Simulation summary

## In_n cluster (n = 6) adsorbed on a 1T-phase PtSe2 monolayer, lowest flat-lying form
r²SCAN+rVV10 results
shortest In-In distance within the cluster: 2.91 Å
shortest distance to a surface Se atom: 2.84 Å
net Bader charge on the cluster: 1.50 e
net Hirshfeld spin moment on the cluster: 0.2 μB
adhesion energy against the free cluster frozen in this shape (positive if bound): 3.81 eV

## a 3-atom In cluster on hydroxylated monoclinic HfO2(-111), with 2.3 terminal OH and 2.3 bridging OH per nm², lowest heaped or upright form
r²SCAN+rVV10 results
shortest In-In distance within the cluster: 2.98 Å
shortest distance to a surface O atom: 2.40 Å
net Bader charge on the cluster: 0.41 e
net Hirshfeld spin moment on the cluster: 0.7 μB
adhesion energy against the free cluster frozen in this shape (positive if bound): 2.04 eV